First-principles data

Calculations on Ba3SrFe2Se9 [P3m1] (at 1.5 GPa) with HSE12s (remark: not the ground state) yield a mean atomic volume of 29 Å³/atom.
With DFT (PBEsol), we obtain for TiFePt2 [I4/mmm, tetragonal] a mean atomic volume of 14 Å³/atom.